FLaPRh (No. 129) by r²SCAN+SOC → calculated electronic band gap 0.00 eV